First-principles data

Calculations on a 5-layer stack of InSe in AbbA BccB AbbA CaaC AbbA stacking (sites lettered from the bottom, anions in capitals) with rev-vdW-DF2 (remark: not checked against measurements; sensitive to the choice of valence shells) yield an interlayer binding energy (per interface) of 15.86 meV/Å².

Calculations on a parallel MgBr2 (top)/SnSe2 (bottom) bilayer along the AbC AbC → AbC BcA sliding path (stacking written from the bottom layer up, anion sites capitalized, lattice mismatch fully accommodated by strain) with optB86b-vdW (remark: not checked against measurements; sensitive to the choice of valence shells) yield an interlayer binding energy (in AbC AbC stacking) of 17.08 meV/Å², a sliding barrier (out of AbC AbC stacking) of 15.04 meV per unit cell, a sliding barrier per area (out of AbC AbC stacking) of 1.185 meV/Å², a sliding barrier (out of AbC BcA stacking) of 9.89 meV per unit cell and a peak interlayer shear stress (out of AbC AbC stacking) of 252 MPa.

Calculations on a bilayer of GaSe-type GaInS2 (S-In-Ga-S from the bottom) on ZrS2 sliding from AbC AbbA to AbC BccB stacking (stacking written from the bottom layer up, anion sites capitalized, lattice mismatch fully accommodated by strain) with optB86b-vdW (remark: not checked against measurements; this method probably binds layers somewhat too strongly) yield an interlayer binding energy (in AbC AbbA stacking) of 20.64 meV/Å², a sliding barrier (out of AbC AbbA stacking) of 20.87 meV per unit cell, a sliding barrier per area (out of AbC AbbA stacking) of 1.771 meV/Å² and a sliding barrier (out of AbC BccB stacking) of 7.38 meV per unit cell.

Calculations on a MoSi2N4 homobilayer, layers parallel, sliding from AbBcBbA BcCaCcB into AbBcBbA CaAbAaC stacking (in-plane lattice strained +2% along both axes, site letters run upward, cations lowercase and anions uppercase) with rev-vdW-DF2 (remark: not checked against measurements; this method probably binds layers somewhat too strongly) yield an interlayer binding energy of 22.91 meV/Å², a sliding barrier of 13.42 meV per unit cell and a sliding barrier per area of 1.766 meV/Å².

With optB86b-vdW, we obtain for monolayer SnSe2 on a polar monolayer of α-In2Se3-type In2Te3 (2×2 on √3×√3 cells, rotated by 30°, the polar layer strained to fit, the polar layer's dipole away from SnSe2, which lies on its sixfold side) (remark: not checked against measurements; sensitive to the choice of valence shells) an interlayer binding energy of 16.53 meV/Å² and an interlayer spacing between the facing atomic planes of 3.330 Å.

With optB86b-vdW, we obtain for PtSSe(S-Pt-Se)/HfS2 on sliding AbC AcB → AbC BaC, PtSSe on top and its atoms listed from the bottom (stacking written from the bottom layer up, anion sites capitalized, lattice mismatch fully accommodated by strain) (remark: not checked against measurements; sensitive to the choice of valence shells) an interlayer binding energy (in AbC AcB stacking) of 21.76 meV/Å², a sliding barrier (out of AbC AcB stacking) of 19.48 meV per unit cell, a sliding barrier per area (out of AbC AcB stacking) of 1.717 meV/Å², a sliding barrier (out of AbC BaC stacking) of 11.94 meV per unit cell and a peak interlayer shear stress (out of AbC AcB stacking) of 378 MPa.

With optB86b-vdW, we obtain for a 5-layer stack of BN in Ab Bc Cb Ac Cb stacking (sites lettered from the bottom, anions in capitals) (remark: not checked against measurements; this method probably binds layers somewhat too strongly) an interlayer binding energy (per interface) of 25.47 meV/Å².

With rev-vdW-DF2, we obtain for a parallel bilayer of Bi2Te3 sliding from AbCaB CaBcA to AbCaB AbCaB stacking (sites lettered from the bottom, anions in capitals) (remark: not checked against measurements; sensitive to the choice of valence shells) an interlayer binding energy (in AbCaB CaBcA stacking) of 21.64 meV/Å², a sliding barrier (out of AbCaB CaBcA stacking) of 64.58 meV per unit cell, a sliding barrier per area (out of AbCaB CaBcA stacking) of 3.890 meV/Å², a sliding barrier (out of AbCaB AbCaB stacking) of 14.41 meV per unit cell and a peak interlayer shear stress (out of AbCaB CaBcA stacking) of 712 MPa.

Calculations on a bilayer of GaSe-type GaInS2 (S-In-Ga-S from the bottom) on GaSe-type GaInS2 (S-Ga-In-S from the bottom) sliding from AbbA BaaB to AbbA CbbC stacking (atomic planes listed from the bottom, A/B/C for anions and a/b/c for cations) with rev-vdW-DF2 (remark: not checked against measurements; this method probably binds layers somewhat too strongly) yield an interlayer binding energy (in AbbA BaaB stacking) of 15.96 meV/Å², a sliding barrier (out of AbbA BaaB stacking) of 15.00 meV per unit cell, a sliding barrier per area (out of AbbA BaaB stacking) of 1.242 meV/Å² and a sliding barrier (out of AbbA CbbC stacking) of 13.84 meV per unit cell.

With optB86b-vdW, we obtain for monolayer SnSe2 on a polar monolayer of CuInP2Se6 (√3×√3 on 1×1 cells, rotated by 30°, the polar layer strained to fit, the polar layer's dipole towards SnSe2, which lies on its side with the Cu) (remark: not checked against measurements; sensitive to the choice of valence shells) an interlayer binding energy of 21.33 meV/Å² and an interlayer spacing between the facing atomic planes of 3.040 Å.

Calculations on ZrSSe(S-Zr-Se)/HfSe2 on sliding AbC AcB → AbC BaC, ZrSSe on top and its atoms listed from the bottom (stacking written from the bottom layer up, anion sites capitalized, lattice mismatch fully accommodated by strain) with optB86b-vdW (remark: not checked against measurements; sensitive to the choice of valence shells) yield an interlayer binding energy (in AbC BaC stacking) of 20.98 meV/Å², a sliding barrier (out of AbC BaC stacking) of 14.06 meV per unit cell, a sliding barrier per area (out of AbC BaC stacking) of 1.174 meV/Å², a sliding barrier (out of AbC AcB stacking) of 10.41 meV per unit cell and a peak interlayer shear stress (out of AbC BaC stacking) of 260 MPa.

Calculations on a 6-layer stack of MoS2 in AbA CaC AbA BcB CaC AbA stacking (sites lettered from the bottom, anions in capitals) with rev-vdW-DF2 (remark: not checked against measurements; this method probably binds layers somewhat too strongly) yield an interlayer binding energy (per interface) of 22.66 meV/Å².